DFT results

Calculations on interstitial N at the Σ7 (321)[-111] symmetric tilt grain boundary in CsCl-type RuAl (with 1.0 solute atoms per square nanometre) with r²SCAN + Landauer transport (remark: this method missed its lab check on pure metals' clean boundaries; may not be converged) yield a solute-induced increase in specific grain boundary resistance of -0.050 fΩ m², a specific resistance of 1.07 fΩ m², an electron reflection coefficient R (mean) of 59.3 % and a G/A (Landauer) of 0.5563 ×10¹⁵ S/m².
With r²SCAN on r²SCAN+rVV10 geometries, we obtain for intact adsorbed EtOH on amorphous InGaZnO4 with 6.9 OH per nm² (coverage 0.86 per nm²) (remark: one small patch, and a learned potential made the glass; the surface is metastable, as it has a lower form) an adsorbate-induced vacuum level shift relative to the adsorbate-free surface of -0.32 eV.
Calculations on the reaction O-H* + GaEt3 → O-GaEt2* + C2H6 (first ligand exchange) on hydroxylated m-HfO<sub>2</sub>(-111), OH_t = 2.3 nm⁻² and OH_br = 2.3 nm⁻² (t = terminal, br = bridging) (1.31 nm² supercell) with r²SCAN+rVV10 yield a zero-point energy correction to the adsorption energy before reaction of 0.00 eV.
Calculations on an extra Ca atom in organosilicate glass (SiCOH) with one methyl group to three Si (charge 0, mean over cells' lowest sites) with PBEsol on r²SCAN geometries (remark: not checked against measurements; the glass is a bond-switching model) yield a solution energy relative to bulk Ca of -0.39 eV and a solution energy relative to a free calcium atom of -2.49 eV.
With transition-state theory with Eckart tunneling on PW6B95-D3(BJ)//ωB97X-D3(BJ), we obtain for the gas-phase formation of MoO<sub>2</sub>ClF and HF from MoO<sub>2</sub>F<sub>2</sub> and HCl by protonolysis (remark: the same calculation in ωB97M-V missed its lab check on rates) a log10 of the high-pressure-limit rate constant (cm³ molecule⁻¹ s⁻¹) at 100 °C of -19.1, a log10 of the high-pressure-limit rate constant (cm³ molecule⁻¹ s⁻¹) at 200 °C of -17.9, a log10 of the high-pressure-limit rate constant (cm³ molecule⁻¹ s⁻¹) at 300 °C of -17.0 and a log10 of the high-pressure-limit rate constant (cm³ molecule⁻¹ s⁻¹) at 400 °C of -16.4.
With hybrid DFT (HSE06), we obtain for a vacant O site near the interface of the Hf<sub>0.5</sub>Zr<sub>0.5</sub>O<sub>2</sub>/SiO<sub>2</sub> stack on the (001) face of Si (1.8 Å into the amorphous Hf0.5Zr0.5O2 from interface 3, the second interface of SiO2 with Hf0.5Zr0.5O2, at a site bonded to 1 Hf + 1 Si) (remark: one site in one model; one charge is only metastable; not converged with the cell's size; this method missed its lab check; includes rebonding) a configuration coordinate displacement ΔQ for the +1/0 transition of 13.3 amu^½ Å.
Calculations on the gas-phase insertion SiH(CH3)3 + SiH2 → CH3SiH2SiH(CH3)CH3 with PBE0-D3(BJ)//ωB97X-D3(BJ) yield a ΔH<sub>rxn</sub> at 298 K of -238.0 kJ/mol.
Calculations on CHCHCH adsorbed on Si-terminated PtSi(011) (axes b < a < c) with optB88-vdW//rev-vdW-DF2 (remark: the same calculation in rev-vdW-DF2 missed its lab check) yield a formation energy with CH<sub>4</sub>(g) and H<sub>2</sub>(g) as reference states of 2.90 eV.
Calculations on the asymmetric 90° grain boundary (-2 -2 1)/(1 2 -2) in C49 ZrSi2 with DFT (r2SCAN) (remark: not checked against measurements; nearly the same lattice carries on across it, as at a twin) yield a grain boundary energy of 0.82 J/m2.
Calculations on the reaction NH2* → NH* + H* (decomposition of an adsorbed fragment; the group's H moves to a surface N atom that is three or more bonds from its site, and its N atom bonds to a surface Ga atom that is two bonds from its site) at two bonded surface atoms (Ga-NH2 and N-H) on otherwise clean GaN(11-20) (1.14 nm² cell) with ωB97M-V//r²SCAN+rVV10 (remark: not checked against measurements) yield an energy change of the reaction of 1.78 eV and a ΔE to the best-site product found of 1.56 eV.
With PBEsol (partly with r²SCAN force constants) + T-matrix and Boltzmann transport, we obtain for a P<sub>O</sub> center in wurtzite beryllium oxide (charge state q = 0, spin S = 1/2, defect density 1×10²⁰ cm⁻³, relaxation time approximation at 300 K) (remark: the same calculation in r2SCAN missed its lab check; leaves out scattering by the defect's spin or reorientation; the change in the bonds probably reaches beyond the atoms calculated; from a small supercell, whose images affect the defect strongly; rough, as an atom is too loosely held to be harmonic) a 50% accumulation frequency of the lattice thermal conductivity of 10 THz and a phonon mean free path Λ corresponding to a normalized cumulative thermal conductivity of 50% of 32 nm.
With rev-vdW-DF2, we obtain for the band of the Ge-H stretch of GeH bonded to three Ge (12 modes per cell) on Ge(110), with one H on each top Ge atom (1.4 nm² cell) an intensity-weighted centroid of the harmonic frequencies of 1967 1/cm.